Simulation summary

According to r2SCAN on r2SCAN+rVV10 geometries, a Hf atom (in C3H9HfNO; bonded to O and N, and to 2 O of the surface) of the adsorbed product of the step (O)2Hf(NEtMe)2* + H2O → (O)2Hf(NEtMe)(OH)* + HNEtMe (earlier: Hf(NEtMe)4 binds at O-H and loses NEtMe as HNEtMe, then the grafted group loses NEtMe as HNEtMe to another O-H) on amorphous SiO2 with 4.1 OH per nm² (coverage 0.69 per nm²) (remark: one small patch, and a learned potential made the glass; the surface is metastable, as it has a lower form; the product may have lower forms) has a Bader charge of Hf (ground state) of 2.53 e, a Bader charge of Hf (with the core hole, counting its charge) of 2.65 e and an adsorbate's gain of Bader electrons with the core hole (which overstates the charge transfer) of 0.36.
At the r2SCAN on r2SCAN+rVV10 geometries level, a surface Hf atom (bonded to 6 O, and to N of the adsorbate; 3.2 Å below the adsorbate-free surface's top heavy atom) beside intact adsorbed NH3 on amorphous HfO2 with 6.7 OH per nm² (coverage 0.84 per nm²) (remark: one small patch, and a learned potential made the glass) shows a Bader charge of Hf (ground state) of 2.62 e and a Bader charge of Hf (with the core hole, counting its charge) of 2.76 e.
According to DFT-r2SCAN, the point defect Zn(Hf) in HfSiO4 in I41/amd, tetragonal (charge -2, atom: Hf with 8 O at 2.02 to 2.31 Å, 3.5 Å from the defect) has a Bader charge of Hf (ground state) of 2.73 e and a change in the Bader charge of Hf (from the perfect crystal) of -0.02 e.
According to r2SCAN on r2SCAN+rVV10 geometries, a Hf atom (in C12H30HfN3; bonded to 3 N, and to 2 N of the surface) of the adsorbed product of the step N-H* + Hf(NEt2)4 → N-Hf(NEt2)3* + HNEt2 on β-Si3N4(0001) with 6.0 NH2 and 6.0 NH per nm² (coverage 0.67 per nm²) (remark: the product may have lower forms) has a Bader charge of Hf (ground state) of 2.39 e, a Bader charge of Hf (with the core hole, counting its charge) of 2.37 e and an adsorbate's gain of Bader electrons with the core hole (which overstates the charge transfer) of 0.31.
According to DFT-r2SCAN, a Hf atom (bonded to 7 O at 2.05 to 2.81 Å and 1 N at 2.82 Å; bonded to the added O; 2.8 Å into the amorphous HfO2 from the electrode's outer plane) at interstitial O (1.7 Å into the amorphous HfO2 from the electrode's outer plane) in a stack of TiN(001)/a-HfO2/TiN(001) MIM structure (remark: one small model of the interface; the stack has a lower, rebuilt form; includes a wider rearrangement of the stack; atoms move off their sites) has a Bader charge of Hf (ground state) of 2.72 e and a gain of electrons on the atom with a core hole (in the bands within about 1 eV of the Fermi level) of 0.39.
At the DFT-r2SCAN level, a Hf atom (bonded to 7 O at 2.02 to 2.49 Å; 2.4 Å from the defect's centre; 3.0 Å into the amorphous HfO2 from the electrode's outer plane) at an O vacancy (2.0 Å into the amorphous HfO2 from the electrode's outer plane) in a stack of amorphous HfO2 film with TaN(001) top and bottom electrodes and 4.8 × 10¹⁴ cm⁻² of extra oxygen (remark: one small model of the interface; the stack has a lower, rebuilt form; includes a wider rearrangement of the stack; atoms move off their sites; a lower structure may be missing) shows a Bader charge of Hf (ground state) of 2.72 e and a gain of electrons on the atom with a core hole (in the bands within about 1 eV of the Fermi level) of 0.54.
At the DFT-r2SCAN level, Hf substituting for Ti at the cation-centred (111) coherent twin boundary in TiN in Fm-3m, cubic shows a Bader charge of Hf (on the site nearest the fault plane) of 1.98 e, a distance from Hf to its nearest atom (on the site nearest the fault plane) of 2.196 Å, a Bader charge of Hf (far from the fault) of 2.18 e, a distance from Hf to its nearest atom (far from the fault) of 2.16 Å and a relaxation volume (far from the fault) of 5.0 Å³.
According to r2SCAN+rVV10, one Hf adatom on free-standing monolayer h-BN with a tetravacancy (one N and its three neighbours removed) whose 6 rim atoms each hold one H (where it lands) has a Bader charge of Hf of 0.39 e, a Hirshfeld moment of Hf of 1.30 μB, a net spin moment of 2 μB, a shortest Hf-N distance of 2.46 Å and a shortest Hf-B distance of 2.53 Å.
At the r2SCAN on r2SCAN+rVV10 geometries level, a Hf atom (in C12H33HfN4; bonded to 4 N, and to O of the surface) of reacted Hf(NEtMe)4 (turned into C12H33HfN4 (with H from the slab, on O)) on Si(100)-(2×1), with one OH and one H on each dimer, and every OH on the same side of the row (coverage 0.42 per nm²) (remark: other products may be lower; less sure, as electrons probably drifted into a level that the hole pulls down) shows a Bader charge of Hf (with the core hole, counting its charge) of 2.44 e and an adsorbate's gain of Bader electrons with the core hole (which overstates the charge transfer) of 0.24.
At the r2SCAN+rVV10 level, single Hf atom on freestanding 1H-WS2 monolayer with an S divacancy formed by removing the top and bottom S atoms of one column (where it lands) shows a Bader charge of Hf of 1.29 e, a Hirshfeld moment of Hf of 0.00 μB, a net spin moment of 0 μB and a shortest Hf-W distance of 2.66 Å.
At the r2SCAN on r2SCAN+rVV10 geometries level, a Hf atom (bonded to 4 I, and to O and 2 Ir of the surface) of intact adsorbed HfI4 on Ir(111), with a quarter layer of O in fcc hollows (2×2) (coverage 0.98 per nm²) (remark: partly dissociated, with a bond stretched by over 18%; at best metastable, as a reacted form is lower; a bond of the surface opens) shows a Bader charge of Hf (ground state) of 2.05 e, a Bader charge of Hf (with the core hole, counting its charge) of 1.83 e and an adsorbate's gain of Bader electrons with the core hole (which overstates the charge transfer) of 1.06.
At the DFT-r2SCAN level, Hf on Sc's site at the coherent twin boundary on (111) in Al3Sc in Pm-3m shows a Bader charge of Hf (on the site nearest the fault plane) of 0.83 e, a distance from Hf to its nearest atom (on the site nearest the fault plane) of 2.88 Å, a Bader charge of Hf (far from the fault) of 0.75 e, a distance from Hf to its nearest atom (far from the fault) of 2.887 Å and a relaxation volume (far from the fault) of -1.8 Å³.